Simulation summary

Dissolved Pt in Ni2Al3 in P-3m1 (rich limits set by the pure elements or spontaneous vacancies, ignoring other compounds) was studied in r2SCAN (remark: this method missed its lab check; this route is in doubt), where its equilibrium activation energy Q for diffusion via Al vacancies in the Ni-rich limit, measured from its lowest-energy site equals 3.60 eV and its equilibrium activation energy Q for diffusion via Al vacancies in the Al-rich limit, measured from its lowest-energy site equals 7.32 eV.
Y dissolved in scandium trialuminide in Pm-3m, No. 221 (rich limits set by the pure elements or spontaneous vacancies, ignoring other compounds) was studied in PBEsol on r2SCAN geometries (remark: the same calculation in r2SCAN missed its lab check; this route is in doubt), where its equilibrium activation energy Q for diffusion via Al vacancies in the Al-rich limit, measured from its lowest-energy site equals 5.84 eV and its equilibrium activation energy Q for diffusion via Al vacancies in the Sc-rich limit, measured from its lowest-energy site equals 2.69 eV.
Sb dissolved in rhodium aluminide in Pm-3m, No. 221 (rich limits set by the pure elements or spontaneous vacancies, ignoring other compounds) was studied in RPBE on r2SCAN geometries (remark: the same calculation in r2SCAN missed its lab check; this route is in doubt), where its equilibrium activation energy Q for diffusion via Al vacancies in the Rh-rich limit, measured from its lowest-energy site equals 1.42 eV and its equilibrium activation energy Q for diffusion via Al vacancies in the Al-rich limit, measured from its lowest-energy site equals 3.00 eV.